| Crystal | Space group | Case | Functional | Remark | Result |
|---|---|---|---|---|---|
| ScAl7N8 | Cm | substitutional Er on the Sc site (ErSc), ordered alloy | DFT-r2SCAN | - | N_unpaired (excluding 4f, q = +1) 1; N_unpaired (excluding 4f, q = 0) 0.0 |
| bixbyite dysprosium oxide | - | ruthenium-for-dysprosium substitution, at the 8a Wyckoff position with 6 O nearest neighbours, average distance 2.28 Å | DFT-r2SCAN | the spin is unsure | N_unpaired (excluding 4f, q = -3) 2 |